First-principles data

Q: What does r2SCAN+rVV10 give for the band of the symmetric C-H stretch of CH3 bonded to N (6 modes per cell) at the reacting site after the step Zn-O-H* + Hf(NMe2)4 → Zn-O-Hf(NMe2)3* + HNMe2 (earlier: ZnMe2 binds at O-H and loses Me as CH4, then H2O replaces the grafted group's Me with OH, releasing CH4) on (101) surface of α-cristobalite SiO2 with 4.9 Q³ silanols/nm² (1.6 nm² supercell) (remark: not checked against measurements; the product may have lower forms)?
A: The infrared intensity (per cell, field normal to the surface) is 150 km/mol.